First-principles data

Calculations on the (100) surface of Zr2Co2Sn in P4/mbm (14.2 Å film) with HSE06 hybrid DFT (remark: doubtful: it includes the strain energy of another functional's geometry) yield a surface formation energy of 1.9 J/m^2.
With r2SCAN meta-GGA, we obtain for a neutral Zn-site vacancy (next to 2 La, 1 Rh and 9 Zn) in Zn₁₁RhLa in P1̄, #2 (26-atom cell, chemical potentials of the pure elements) a defect formation enthalpy ΔH_f of 1.0 eV.
Calculations on SnAu₂ in I4/mmm, #139 with r2SCAN meta-GGA yield a cell volume per atom of 20 A^3/atom.
Calculations on a sheet of PtSnNb2S8 in Pm (2 layers) with HSEsol yield a calculated energy band gap of 0.0 eV.
With TASK, we obtain for the (11-20) surface of KRhSe2 in R-3m (9.6 Å film) a calculated energy band gap of 0.5 eV.
With GAM, we obtain for a neutral Sc vacancy in MgSc2RuC in P4/mmm (30-atom cell) a mean density of states in a window of roughly ±0.4 eV centred on E_F of 0.506 states/eV per atom.
With DFT (PBEsol), we obtain for SrB2C2 in I4/mcm a bulk modulus of 135 GPa.
With AM05, we obtain for Y₃Ca₃As₂PS₃ in Cm, #8 (remark: doubtful: it includes the strain energy of another functional's geometry) a formation energy per atom of -1.7 eV/atom.
Calculations on the neutral F self-interstitial in RhAgF₄ in P2₁/c, #14 (24-atom cell, chemical potentials of the pure elements) with r2SCAN+D3(BJ)-ATM yield a defect formation enthalpy ΔH_f of -0.2 eV.
Calculations on the AgPt (0001) surface in R3̄m, #166 (film 9.4 angstroms in thickness) with TM yield a mean density of states in a window of roughly ±0.2 eV centred on E_F of 0.777 states/eV per atom.
With HSE06 hybrid DFT, we obtain for the NiTa₈ (100) surface in I4/mmm, #139 (film 9.5 angstroms in thickness) (remark: doubtful: it includes the strain energy of another functional's geometry) a surface formation energy of 3.0 J/m^2.
Calculations on Ta3Nb4C3N4 in P3m1 with r2SCAN meta-GGA yield a formation energy per atom of -0.9 eV/atom.